compound	symmetry	system	functional	ΔE_LDA vs. competing-phase mixture [meV atom⁻¹]
PbSnTe4	P3m1	compare: mixture	LDA against the same mixture	97
ReO3-type CaZrF6	-	compare: mixture	LDA against the same mixture	77
PaSi3	Pm-3m	compare: mixture	LDA against the same mixture	-68
CuMo3Te4	P-1	compare: mixture	LDA against the same mixture	61
LiSn2	P4/mmm	compare: mixture	LDA against the same mixture	-6
Ti2AlB2	P-6m2	compare: mixture	LDA against the same mixture	22
SrAg4Sb2	R-3m	compare: mixture	LDA against the same mixture	19
BaCu	P6_3/mmc	compare: mixture	LDA against the same mixture	-29
Rh4As	Cmmm	compare: mixture	LDA against the same mixture	201